First-principles data

HSE06 on r2SCAN geometries gives Cu interstitial at the As-core Lomer dislocation in GaAs in F-43m, no. 216 (Burgers vector 1/2⟨110⟩, line along ⟨110⟩, glide plane (001), core structure: 5/7 ring, one defect per 16.0 Å of line) (remark: not checked against measurements; includes the potential of a charged line, which depends on the cell; the crystal between the cell's cores is strongly sheared) a charge transition level ε(+1/-1) at the dislocation core, relative to the bulk VBM of 0.57 eV.

r2SCAN meta-GGA gives interstitial hydrogen atom at the Frank partial dislocation bounding an extrinsic stacking fault in Si in Fd-3m, no. 227 (Burgers vector 1/3⟨111⟩, line along ⟨110⟩, fault plane (111), core structure: 5/7 ring, with every atom fourfold, one defect per 15.4 Å of line) (remark: not checked against measurements) a charge transition level ε(+1/0) at the dislocation core, relative to the bulk VBM of 0.27 eV and a +1/-1 charge-state transition energy in the bulk crystal, away from the dislocation, referenced to the bulk valence band edge of 0.56 eV.

r2SCAN meta-GGA predicts that Ge_Ga at an (a+c)-type threading mixed dislocation in GaN in P6_3mc, no. 186 (Burgers vector b = 1/3⟨11-23⟩, ξ ∥ [0001], glide plane (1-100), most stable core structure found, defect spacing of 10.4 Å along the dislocation line) (remark: not checked against measurements) has a charge transition level ε(+1/-1) at the dislocation core, relative to the bulk VBM of 1.89 eV.

r2SCAN meta-GGA gives C-site B impurity at the basal 90° Shockley partial dislocation with Si core in SiC in P6_3mc, no. 186 (4H polytype, Burgers vector 1/3⟨1-100⟩, line along ⟨11-20⟩, glide plane (0001), core structure: glide set, with the single-period reconstruction, one defect per 12.3 Å of line) (remark: not checked against measurements) a charge transition level ε(+1/0) at the dislocation core, relative to the bulk VBM of 1.15 eV, a charge transition level ε(0/-1) at the dislocation core, relative to the bulk VBM of 1.21 eV and a 0/-1 charge-state transition energy in the bulk crystal, away from the dislocation, referenced to the bulk valence band edge of 0.35 eV.

r2SCAN meta-GGA gives As_C at a Lomer edge dislocation in C in Fd-3m, no. 227 (Burgers vector 1/2⟨110⟩, line along ⟨110⟩, glide plane (001), core structure: 5/7 ring, one defect per 10.1 Å of line) (remark: not checked against measurements; the crystal between the cell's cores is strongly sheared) a charge transition level ε(+1/0) at the dislocation core, relative to the bulk VBM of 2.20 eV, a charge transition level ε(0/-1) at the dislocation core, relative to the bulk VBM of 3.15 eV and a +1/0 charge-state transition energy in the bulk crystal, away from the dislocation, referenced to the bulk valence band edge of 4.22 eV.